formula, space group, system, functional, remark, result, lab value
Ni₂Ir, "P-6m2, #187", -, r2SCAN, doubtful, lowest q = 0 optical phonon frequency ν_opt (minus sign if imaginary) -196.1 cm⁻¹, -
CsAcO₂, "P6₃/mmc, #194", -, SevenNet-l3i5+D3(BJ) (machine-learned potential), -, lowest q = 0 optical phonon frequency ν_opt (minus sign if imaginary) 25.94 cm⁻¹, -
Au2Cu2SnIn, I4mm, -, r2SCAN, -, lowest q = 0 optical phonon frequency ν_opt (minus sign if imaginary) 40.06 cm⁻¹, -
AuGaTe₂, "I-42d, #122", +3.6% uniaxial strain along [110], r2SCAN, -, lowest q = 0 optical phonon frequency ν_opt (minus sign if imaginary) 13.89 cm⁻¹, -
rucklidgeite (PbBi₂Te₄), "R-3m, #166", -, GFN1-xTB (tight binding), -, lowest q = 0 optical phonon frequency ν_opt (minus sign if imaginary) 29.31 cm⁻¹, -
MgLaNi2P2, P-3m1, -0.5% biaxial strain in the (11-20) plane, MACE-MPA-0 (machine-learned potential), -, lowest q = 0 optical phonon frequency ν_opt (minus sign if imaginary) 95.39 cm⁻¹, -
NaBaSF, "P4/nmm, #129", +3.6% uniaxial strain along [001], r2SCAN+D3(BJ), -, lowest q = 0 optical phonon frequency ν_opt (minus sign if imaginary) 73.15 cm⁻¹; mean electronic dielectric constant ε∞ 3.442; directionally averaged long-wavelength refractive index 1.855; ne − no -0.062, -
YNiB₂, "Amm2, #38", at 2 GPa, r2SCAN, -, lowest q = 0 optical phonon frequency ν_opt (minus sign if imaginary) 149.2 cm⁻¹, -
osmium tetraphosphide (OsP₄), "C222₁, #20", -, HSE06, -, lowest q = 0 optical phonon frequency ν_opt (minus sign if imaginary) 134.4 cm⁻¹, -
MgCd4Te5, I-4m2, -1% biaxial strain in the (001) plane, r2SCAN, -, lowest q = 0 optical phonon frequency ν_opt (minus sign if imaginary) 29.32 cm⁻¹, -
Pb₅S₂Se₃, "R-3m, #166", -, LDA, -, lowest q = 0 optical phonon frequency ν_opt (minus sign if imaginary) 33.25 cm⁻¹, -
Si3C, Imm2, -4.5% biaxial strain in the (001) plane, PBEsol, -, lowest q = 0 optical phonon frequency ν_opt (minus sign if imaginary) 34.44 cm⁻¹, -
Ru₅Ni, "P-6m2, #187", +2.4% uniaxial strain along [1-100], PET-OMat-S (machine-learned potential), -, lowest q = 0 optical phonon frequency ν_opt (minus sign if imaginary) 82.32 cm⁻¹, -
SrCdAsI, "R-3m, #166", -1% biaxial strain in the (0001) plane, HSE06+D3(BJ), -, lowest q = 0 optical phonon frequency ν_opt (minus sign if imaginary) 32.39 cm⁻¹, -
BaHOI, "P6₃mc, #186", -, MACE-MPA-0 (machine-learned potential), -, lowest q = 0 optical phonon frequency ν_opt (minus sign if imaginary) 13.93 cm⁻¹, -
NiPtCu₈, "P4/m, #83", "+1.6% biaxial strain in the (001) plane, other dimensions held", PET-MAD-S 1.6 (machine-learned potential), -, lowest q = 0 optical phonon frequency ν_opt (minus sign if imaginary) 102.4 cm⁻¹, -
C₂BrNO, "P-1, #2", at 3 GPa, rVV10, -, lowest q = 0 optical phonon frequency ν_opt (minus sign if imaginary) 52.00 cm⁻¹, -
copper(II) oxide (CuO), "P4₂/mmc, #131", -0.8% uniaxial strain along [100], LDA, -, lowest q = 0 optical phonon frequency ν_opt (minus sign if imaginary) 179.8 cm⁻¹, -
rock-salt SrO, Fm-3m, -2.4% uniaxial strain along [111], r2SCAN+D4, -, lowest q = 0 optical phonon frequency ν_opt (minus sign if imaginary) 220.2 cm⁻¹; mean electronic dielectric constant ε∞ 3.528; directionally averaged long-wavelength refractive index 1.878; ne − no -0.010, "unstrained SrO (Fm-3m): electronic permittivity = 3.31 (square of refractive index, labelled sodium D line), refractive index = 1.87 (average index)"
Au₂GeSe₂Te, "Imm2, #44", -, r2SCAN, -, lowest q = 0 optical phonon frequency ν_opt (minus sign if imaginary) -28.43 cm⁻¹, -
MgCu₂GeTe₄, "I-42m, #121", +1.5% biaxial strain in the (001) plane, MACE-MPA-0 (machine-learned potential), -, lowest q = 0 optical phonon frequency ν_opt (minus sign if imaginary) 48.15 cm⁻¹, -
GaAl₄N₅, "I4/m, #87", at 4 GPa, r2SCAN, -, lowest q = 0 optical phonon frequency ν_opt (minus sign if imaginary) 257.5 cm⁻¹; orientation-averaged phonon thermal conductivity at 300 K 34.88 W/m·K; lattice thermal conductivity perpendicular to the c axis at 300 K 35.27 W/m·K; lattice thermal conductivity κL along c at 300 K 34.11 W/m·K; orientation-averaged phonon thermal conductivity at 300 K for isotopically pure material 35.17 W/m·K, -
fergusonite lanthanum niobate, -, -1.6% uniaxial strain along [001], PBEsol, -, lowest q = 0 optical phonon frequency ν_opt (minus sign if imaginary) 110.3 cm⁻¹; mean electronic dielectric constant ε∞ 4.954; directionally averaged long-wavelength refractive index 2.226, "unstrained LaNbO4 (C2/c): refractive index = 2.087 (at 589 nm, least principal value)"
Sr₂PI, "P-3m1, #164", -, PET-OMat-S (machine-learned potential), -, lowest q = 0 optical phonon frequency ν_opt (minus sign if imaginary) 28.90 cm⁻¹; orientation-averaged phonon thermal conductivity at 300 K 1.007 W/m·K; lattice thermal conductivity perpendicular to the c axis at 300 K 1.188 W/m·K; lattice thermal conductivity κL along c at 300 K 0.644 W/m·K; orientation-averaged phonon thermal conductivity at 300 K for isotopically pure material 1.007 W/m·K, -
NaLiTa₂S₄, "P-3m1, #164", "-1.5% biaxial strain in the (0001) plane, other dimensions held", PET-OMAD-S (machine-learned potential), -, lowest q = 0 optical phonon frequency ν_opt (minus sign if imaginary) 45.71 cm⁻¹, -
Rb₂MgCdF₆, "Fm-3m, #225", "+2.25% biaxial strain in the (001) plane, other dimensions held", r2SCAN, -, lowest q = 0 optical phonon frequency ν_opt (minus sign if imaginary) 81.18 cm⁻¹; mean electronic dielectric constant ε∞ 2.192; directionally averaged long-wavelength refractive index 1.480; ne − no -0.001, -
Y₂Ni₂Al, "Immm, #71", -, PBEsol, -, lowest q = 0 optical phonon frequency ν_opt (minus sign if imaginary) 128.5 cm⁻¹, -
Zr3Se2, I4/mmm, -, rVV10, -, lowest q = 0 optical phonon frequency ν_opt (minus sign if imaginary) 77.41 cm⁻¹, -
HfAu₄, "I4/m, #87", "+1% uniaxial strain along [001], other dimensions held", r2SCAN, -, lowest q = 0 optical phonon frequency ν_opt (minus sign if imaginary) 68.95 cm⁻¹, -
stannite copper manganese tin selenide, "I-42m, #121", "+2% biaxial strain in the (001) plane, other dimensions held", CHGNet 0.3.0 (machine-learned potential), -, lowest q = 0 optical phonon frequency ν_opt (minus sign if imaginary) 22.22 cm⁻¹, -
YAg₂Zn₂, "I4/mmm, #139", +1.2% biaxial strain in the (110) plane, PBEsol, -, lowest q = 0 optical phonon frequency ν_opt (minus sign if imaginary) 95.29 cm⁻¹, -
Ba₂MgSeO₆, "Fm-3m, #225", -, r2SCAN, -, lowest q = 0 optical phonon frequency ν_opt (minus sign if imaginary) 139.6 cm⁻¹, -